First-principles data

half-Heusler ZrCoAs, temperature: 300
functional: Boltzmann equation in PET-OMAD, on a structure that the potential relaxed and DFT didn't
share of the lattice thermal conductivity that is tunnelling between modes at 300 K by the Boltzmann equation in a learned potential: 0.53 %
share of the heat-carrying phonons' scattering that is by four-phonon collisions at 300 K by the Boltzmann equation in a learned potential: 7.4 %
free path beyond which half of the heat is carried at 300 K by the Boltzmann equation in a learned potential: 33.5 nm
lattice thermal conductivity along a at 300 K by the Boltzmann equation in a learned potential: 17.70 W/(m K)
lattice thermal conductivity along b at 300 K by the Boltzmann equation in a learned potential: 17.70 W/(m K)
lattice thermal conductivity along c at 300 K by the Boltzmann equation in a learned potential: 17.70 W/(m K)

SeO₂ [P4₁2₁2, tetragonal]
functional: r2SCAN
electronic permittivity by r2SCAN: 4.78

ZrI2 [P63/mmc], temperature: 900, bands: hse06, carriers: holes, doping: 19
functional: r²SCAN's bands fitted to HSE06's (with spin-orbit coupling)
band gap of the bands used, in HSE06 with spin-orbit coupling: 0.81 eV

RuIr₂ZnGa₂Ge₂ [Pnn2, orthorhombic]
functional: r²SCAN, harmonic
lowest optical phonon at Γ (negative if imaginary) by r2SCAN: 23 cm⁻¹
highest phonon at Γ without the LO shift by r2SCAN: 319 cm⁻¹
lowest phonon among the waves that double the cell (negative if imaginary) by r2SCAN: 24 cm⁻¹
most imaginary phonon (negative, or 0 if there is none) by r2SCAN: 0 cm⁻¹
top of the phonon spectrum by r2SCAN: 322 cm⁻¹
mean phonon frequency by r2SCAN: 167 cm⁻¹